| Compound | Symmetry | System | Theory | Remark | Highest optical phonon frequency at Γ [1/cm] |
|---|---|---|---|---|---|
| H6 K1 Na1 Rb1 Rh1 | P3m1, no. 156 | - | r2SCAN | without LO-TO splitting | 1834 |
| CsBr2 | C2/m | - | HSE06 | without LO-TO splitting | 244 |
| Cs4AuHCl2 | P2/m | +1.5% uniaxial strain along [010] | HSE06 | without LO-TO splitting | 388 |
| Cd6HgS6Se | R3m | - | r2SCAN | without LO-TO splitting | 294 |
| As1 Cd1 Lu1 S1 | R3m, no. 160 | - | PBEsol | without LO-TO splitting | 284 |
| Cu2GeTe3 | Imm2 | - | r2SCAN | without LO-TO splitting | 219 |
| Au1 Cu1 Zr1 | I4mm, no. 107 | - | SevenNet-0 (machine-learned potential) | without LO-TO splitting | 201 |
| I6 Ir1 Li1 Rb2 | P-3m1, no. 164 | - | r2SCAN | without LO-TO splitting | 228 |
| Al2 Ti3 | R-3m, no. 166 | - | r2SCAN | without LO-TO splitting | 340 |
| Al2 Hf3 Li1 | P4/mmm, no. 123 | - | PET-MAD-S 1.6 (machine-learned potential) | without LO-TO splitting | 418 |
| La3As2Bi | P-3m1 | - | HSEsol | without LO-TO splitting | 178 |
| Hf3 P4 Rh4 Ti1 | P-43m, no. 215 | - | r2SCAN | without LO-TO splitting | 316 |